First-principles data

Task: estimate the r2SCAN+rVV10 result for WAs2 in C2/m, No. 12.
Answer: magnetic moment 0.00 μB per atom

Q: What does DFT (PBE) give for BaAuGe in P6_3/mmc, No. 194?
A: The magnetic moment is 0.00 μB per atom.